Simulation summary

- PdCd3 (P63/mmc): N12 formation enthalpy -0.21 eV per atom